{"compound": "BeS3", "space_group": "P-421m", "method": "DFT (PBEsol)", "computed minimum direct energy gap [eV]": 1.974}
{"compound": "HoCoCd2Ga3", "space_group": "P-4m2, No. 115", "system": "+3% isotropic strain within the (001) plane", "method": "DFT (PBE)", "mean atomic volume [Å³/atom]": 20.1}
{"compound": "GaAlP2", "space_group": "P3m1", "system": "+1.5% uniaxial strain along [11-20]", "method": "PBE+D3", "mean atomic volume [Å³/atom]": 20.9}
{"compound": "Co3NiSi8", "space_group": "I4/mmm, No. 139", "system": "+1% isotropic strain within the (001) plane", "method": "PET-OMat-S (machine-learned potential)", "mean atomic volume [Å³/atom]": 13.0}